A sheet of Al2PbGeI2 was studied in PW91, where its calculated band gap equals 0.00 eV.
monoclinic IrNi3Ge2Si2 (space group Pm) was studied in PET-OMat-S (machine-learned potential), where its lowest q = 0 optical phonon frequency ν_opt (minus sign if imaginary) equals 102.7 1/cm.
Within GGA-PBE, MnFeAgGe (space group F-43m) (remark: doubtful: it includes the strain energy of another functional's geometry) is found to have a ΔE_f of 0.28 eV/atom.
Within r2SCAN+D3(BJ), trigonal In2AlN2Sb (space group P3m1) (remark: doubtful: it includes the strain energy of another functional's geometry) is found to have a ΔE_f of -0.28 eV/atom.